DFT results

[GGA-PBEsol] (100)-oriented AuAgCs2Cl2Br4 surface [I4/mmm], slab thickness = 15.1 Å: surface energy per unit area = 0.14 J/m²